Calculations on an extra Ag atom in amorphous AlN (charge +1, mean over cells) with RPA on r²SCAN's orbitals (remark: not checked against measurements; a learned potential made the glass; a lower path may be missing; from 1 of 3 cells) yield a correction to the r2SCAN barrier for migrating 10 Å from the lowest-energy site of -0.01 eV.